Fe4TaHf (space group P-3m1, trigonal) | DFT (r2SCAN) | magnetic moment: 1.32 μB per atom
Co2Sr3O4Cl2 (space group I4/mmm, tetragonal) | DFT (r2SCAN) | magnetic moment: 0.00 μB per atom
ordered Hg0.125Zn1.875SiO5 (space group P1, triclinic) | DFT (r2SCAN) | magnetic moment: 0.00 μB per atom
NaHf5Te10 (space group P-1) | r²SCAN+rVV10 | magnetic moment: 0.00 μB per atom
ZrCa35N12Te18 (space group P1, triclinic) | r²SCAN+rVV10 (remark: the magnetic order is undecided) | magnetic moment: 0.00 μB per atom
AlTa2C MAX phase (space group P6_3/mmc, hexagonal) | DFT-PBEsol | magnetic moment: 0.00 μB per atom
ZrSc4N5 (space group I4/mmm, tetragonal) | DFT (r2SCAN) | magnetic moment: 0.00 μB per atom
MgCd7O8 (space group Fm-3m) | hybrid DFT (HSE06) | magnetic moment: 0.00 μB per atom
Al4Ga2O9 (space group P-3c1, trigonal) | DFT-PBEsol | magnetic moment: 0.00 μB per atom
Sc2ZnN (space group Cmcm) | DFT (r2SCAN) | magnetic moment: 0.00 μB per atom
GaZr3O (space group Cmcm, orthorhombic) | DFT (r2SCAN) | magnetic moment: 0.00 μB per atom
Cr2MgF12 (space group P-1, triclinic) | r²SCAN+U+rVV10 (remark: the magnetic order is undecided) | magnetic moment: 0.13 μB per atom
ZrHf2O (space group Cc, monoclinic) | r²SCAN+rVV10 | magnetic moment: 0.00 μB per atom
TiSi2O6 (space group C2, monoclinic) | r²SCAN+rVV10 | magnetic moment: 0.00 μB per atom
cubic zinc(II) sulfide | hybrid DFT (HSE06) | magnetic moment: 0.00 μB per atom
SrNaBr3 (space group Cmcm, orthorhombic) | DFT (r2SCAN) | magnetic moment: 0.00 μB per atom